α-Al2O3 (R-3c), N on O's site next to a vacancy of O, charge 0, spin 1/2, about C1 symmetry, nucleus: Al with 5 O at 1.85 to 1.94 Å, with the most spin
functional: r²SCAN on HSE06 geometries
²⁷Al quadrupolar coupling constant: 5.59 MHz
site spin magnetisation (Voronoi-cell integration): 0.258 electrons

wurtzite AlN, N antisite on the Al site, charge +3, spin 1/2, about Cs symmetry, nucleus: Al with 4 N at 1.88 to 1.90 Å, 4.6 Å from the atom with the most spin, mean of 2 alike
functional: PBEsol on HSE06 geometries
²⁷Al quadrupolar coupling constant: 1.90 MHz
site spin magnetisation (Voronoi-cell integration): 0.005 electrons